Computed values

Compound, System, Theory, Remark, Result
gas-phase reaction Al(CH3)3 + Si(NH2)4 → Al(CH3)2(NH2) + Si(CH3)(NH2)3, second reactant: a molecular model of an amino group; surface modeled: silicon nitride, PBE0-D3(BJ)//ωB97X-D3(BJ), not checked against measurements, activation enthalpy ΔH‡ at 298 K for the singlet pathway from isolated reactants 21.8 kJ mol⁻¹
the gas-phase reaction Y(NMe2)3 → YH(NMe2)2 + MeN=CH2, -, ωB97M-V//PBE0-D3(BJ), not checked against measurements; the saddle lies below the separated products, "enthalpy of activation, ΔH‡, at T = 298 K for one step 99.6 kJ mol⁻¹; one-step activation free energy at 298 K and 1 bar 99 kJ mol⁻¹; one-step activation free energy at 500 K and 1 bar 99 kJ mol⁻¹; one-step activation free energy at 700 K and 1 bar 99 kJ mol⁻¹"
gas-phase oxidative-addition pathway from Ru(CO)3 + N2H4 to Ru(NH2)2(CO)3, -, PW6B95-D3(BJ)//ωB97X-D3(BJ), the same calculation in ωB97M-V missed its lab check on activation energies; spin-contaminated; a lower saddle may exist, activation enthalpy ΔH‡ at 298 K for the singlet pathway from isolated reactants -8.7 kJ mol⁻¹
gas-phase reaction Sn(acac)2 + H2O → Sn(OH)(acac) + Hacac, acac: acetylacetonato, ωB97M-V//PBE0-D3(BJ), not checked against measurements; the barrier from the reactants' complex may be much higher, "apparent enthalpy barrier of the single step at 298 K, relative to infinitely separated reactants 64.0 kJ mol⁻¹; Δ‡G (one step, 298 K, 1 bar, from separated reactants) 107 kJ mol⁻¹; Δ‡G (one step, 500 K, 1 bar, from separated reactants) 137 kJ mol⁻¹; Δ‡G (one step, 700 K, 1 bar, from separated reactants) 168 kJ mol⁻¹"
gas-phase reaction Pt(CH3)3Cp → Pt(CH3)2 + cyclo[CH(CH3)CHCHCHCH], -, CCSD(T)//PBE0-D3(BJ), the same calculation in ωB97M-V missed its lab check on main-group barriers, ΔH‡ at 298 K for one step 190.2 kJ mol⁻¹
silyl-transfer reaction TaCl5 + SiH4 → Ta(SiH3)Cl4 + HCl in the gas phase, -, PW6B95-D3(BJ)//ωB97X-D3(BJ), not checked against measurements, activation enthalpy ΔH‡ at 298 K for the singlet pathway from isolated reactants 137.6 kJ mol⁻¹
gas-phase reaction InEtCl2 → InHCl2 + C2H4, -, ωB97M-V//PBE0-D3(BJ), not checked against measurements, "enthalpy of activation, ΔH‡, at T = 298 K for one step 204.3 kJ mol⁻¹; one-step activation free energy at 298 K and 1 bar 210 kJ mol⁻¹; one-step activation free energy at 500 K and 1 bar 212 kJ mol⁻¹; one-step activation free energy at 700 K and 1 bar 214 kJ mol⁻¹"
the gas-phase reaction Zn(NMe2)2 → ZnH(NMe2) + MeN=CH2, -, CCSD(T)//PBE0-D3(BJ), not checked against measurements, "enthalpy of activation, ΔH‡, at T = 298 K for one step 173.6 kJ mol⁻¹"